Simulation summary

r²SCAN gives a (001) slab of monoclinic wolframite-type CuWO4 (7.5 Å film) (remark: not the ground state) an electron affinity (EA) of 7.16 eV.

LDA gives the (100) surface of TlSe-type InGaTe2 (space group I4/mcm) (16.5 Å film) an electron affinity (EA) of 5.02 eV.

HISS gives a (100) slab of tetragonal BaLaFeO4 (space group I4mm) (7.5 Å film) (remark: doubtful: this k-mesh is coarse for a metal) an electron affinity (EA) of 1.69 eV.

PBEsol predicts that a (001) slab of lisiguangite (CuPtBiS3) (6.2 Å film) has an electron affinity (EA) of 4.70 eV.

HSE06 predicts that a (110) slab of monoclinic Pb5S3Se2 (space group C2/m) (8.0 Å film) has an electron affinity (EA) of 3.40 eV.

r2SCAN+SOC predicts that the (11-20) surface of YSeF (space group P63/mmc) (9.9 Å film) has an electron affinity (EA) of 3.87 eV.

r2SCAN+rVV10 gives a (001) slab of monoclinic MgSnGe2O6 (space group C2/c) (10.7 Å film) an electron affinity (EA) of 3.16 eV.

EV93 predicts that the (100) surface of Pb4SnS3Se2 (space group Imm2) (8.4 Å film) has an electron affinity (EA) of 2.87 eV.

HSE06 gives a (100) slab of tetragonal SrGaAlSe4 (space group P4/nbm) (7.7 Å film) an electron affinity (EA) of 3.32 eV.

LDA gives a neutral tellurium monovacancy in a sheet of InSiTe3 (30-atom cell) (remark: doubtful) an electron affinity (EA) of 4.60 eV.

optB88-vdW gives a (001) slab of gamma-TaNO (12.8 Å film) an electron affinity (EA) of 4.45 eV.

HSEsol predicts that a (100) slab of monoclinic ScCuSSe (space group C2/m) (12.4 Å film) has an electron affinity (EA) of 3.60 eV.

PBEsol predicts that the (010) surface of LaScNiS3 (space group P21/m) (5.6 Å film) has an electron affinity (EA) of 3.80 eV.

HSE06 predicts that a (11-20) slab of rhombohedral ZnHfN2 (space group R-3m) (9.9 Å film) has an electron affinity (EA) of 2.26 eV.

PBEsol predicts that a (010) slab of monoclinic PbCuF4 (space group C2/m) (11.5 Å film) has an electron affinity (EA) of 6.95 eV.

WC gives a two-dimensional crystal of BiSF (remark: doubtful) an electron affinity (EA) of 5.12 eV.